Simulation summary

| Compound | Symmetry | Case | Method | Result |
|---|---|---|---|---|
| cubic PbTiF6 | Fm-3m | -3% [001] uniaxial strain | r2SCAN meta-GGA | lowest zone-centre optic mode frequency (negative when imaginary) -69.86 cm-1; direction-averaged optical dielectric constant 2.410; n_avg (long-wavelength limit, mean over directions) 1.552; double refraction (ne − no) 0.001 |
| TaCu2Al | P4/mmm | on the lattice of TaRh2Al | HSE06 hybrid DFT | lowest zone-centre optic mode frequency (negative when imaginary) 130.6 cm-1 |